DFT results

Sr3PbSe4 [Pmmm] was studied in DFT-HSE06, where its computed Eg equals 2.52 eV.

Ba2AgAs [R-3m] was studied in DFT-r2SCAN, where its cell volume per atom equals 40.0 Å^3/atom.

Within DFT-r2SCAN, K2SnHfTeSe3 [Pm] is found to have a ΔHf of -1.19 eV atom⁻¹.

ordered In0.25Al0.75Sb [Pmm2] (+1.6% axial strain in the [100] direction) was studied in DFT-PBEsol (remark: doubtful), where its ⟨ε∞⟩ equals 13.18 and its orientationally averaged refractive index in the long-wavelength limit equals 3.631.